Computed values

| Formula | Theory | Near-Fermi-level density of states (DOS, window half-width ≈ 0.2 eV) [states/eV per atom] | ⟨vF⟩ [10⁵ m/s] |
|---|---|---|---|
| 1T-niobium diselenide | r2SCAN+D3(BJ) | 0.599 | 4.557 |